{"compound": "C diffusion in bulk Ir", "method": "GGA-PBEsol", "remark": "the same calculation in r2SCAN missed its lab check", "energy of the substitutional C above the most stable state of C there [eV]": 0.84, "energy of the interstitial C above the most stable state of C there [eV]": 0.00}